DFT results

## V4GaC2Sb in P-6m2
r2SCAN meta-GGA results
average partial charge on vanadium by Bader partitioning: 1.25 e
average partial charge on gallium by Bader partitioning: -0.66 e
average partial charge on carbon by Bader partitioning: -1.83 e
average partial charge on antimony by Bader partitioning: -0.66 e

## GaZn2RuSr in P4/mmm
r2SCAN meta-GGA results
average partial charge on strontium by Bader partitioning: 1.44 e
average partial charge on ruthenium by Bader partitioning: -1.07 e
average partial charge on zinc by Bader partitioning: -0.12 e
average partial charge on gallium by Bader partitioning: -0.12 e

## Rh6SrSe8 in R-3
r2SCAN meta-GGA results
average partial charge on strontium by Bader partitioning: 1.52 e
average partial charge on rhodium by Bader partitioning: 0.23 e
average partial charge on selenium by Bader partitioning: -0.36 e

## AgIrBaGe in P4/nmm
r2SCAN meta-GGA results
average partial charge on barium by Bader partitioning: 1.26 e
average partial charge on iridium by Bader partitioning: -0.77 e
average partial charge on silver by Bader partitioning: -0.42 e
average partial charge on germanium by Bader partitioning: -0.08 e

## Cm3Os2O10 in P-1
r2SCAN meta-GGA results
mean net atomic charge of curium from Bader analysis: 2.21 e
average partial charge on osmium by Bader partitioning: 2.29 e
average partial charge on oxygen by Bader partitioning: -1.12 e

## IrBi7Br12 in R-3m
r2SCAN+rVV10 results
average partial charge on bismuth by Bader partitioning: 1.09 e
average partial charge on iridium by Bader partitioning: -1.26 e
average partial charge on bromine by Bader partitioning: -0.53 e

## Bi2NiSr in P4/nmm
r2SCAN+rVV10 results
average partial charge on strontium by Bader partitioning: 1.36 e
average partial charge on nickel by Bader partitioning: -0.29 e
average partial charge on bismuth by Bader partitioning: -0.54 e

## Ca2NiWO6 in P21/c
r2SCAN+U results
average partial charge on calcium by Bader partitioning: 1.61 e
average partial charge on nickel by Bader partitioning: 1.37 e
average partial charge on tungsten by Bader partitioning: 3.17 e
average partial charge on oxygen by Bader partitioning: -1.29 e